Computed values

Within vdW-DF-cx, SiC (silicon carbide) (space group P$\bar{6}$m2, #187) is found to have a second-order elastic constant C$_{33}$ of 42.25 GPa, a second-order elastic constant C$_{44}$ of 15.13 GPa and a Poisson's ratio (Hill) of 0.238. Measurements on SiC (α (mainly 6H), P63mc) find a Poisson's ratio of 0.16 (ceramic, hot-pressed, Al-based sintering aid, ultrasonic wave speeds).
Within TPSS, ordered In$_{0.5}$Al$_{0.5}$N (space group R3m, #160) is found to have a volume per atom of 13.1 Å³/atom.
ZnCd$_{2}$N$_{2}$ (space group I4/mmm, #139) (uniaxial [110] strain of +0.75%) was studied in GGA-PBEsol, where its DOS within ~0.2 eV of E$_{F}$ equals 0.096 states/eV per atom, its total energy per atom referenced to zero strain equals 0.181 meV/atom and its axial stress under uniaxial loading (tensile positive) equals 0.545 GPa.
Ti2CdPb (space group Pmmm) (-1.5% biaxial strain in the (001) plane) was studied in PET-OMAD-S (machine-learned potential), where its total energy per atom referenced to zero strain equals 4.414 meV/atom and its mean in-plane stress (negative in compression) equals -2.460 GPa.